DFT results

When atomic Cl adsorbed on amorphous SiO2 with 2.1 OSiMe3 and 2.1 OH per nm² (coverage 0.69 per nm²) is calculated with r²SCAN+rVV10 (remark: not checked against measurements; distant slab atoms move, so it may depend on the cell's size; one small patch, and a learned potential made the glass; the surface is metastable, as it has a lower form; at best metastable, as a reacted form is lower in r2SCAN+rVV10), the Ead (negative values indicate attraction to the surface) is -0.58 eV and the adsorption energy with respect to 1/2 Cl2(g) is 0.73 eV. When hexafluorobutadiene adsorbed on hydroxylated monoclinic HfO2(-111), with 2.3 terminal OH, 2.3 bridging OH and 2.3 H2O per nm² (coverage 0.76 per nm², intact) is calculated with rev-vdW-DF2//r²SCAN+rVV10 (remark: not checked against measurements; at best metastable, as a reacted form is lower in r2SCAN+rVV10), the Ead (negative values indicate attraction to the surface) is -0.49 eV.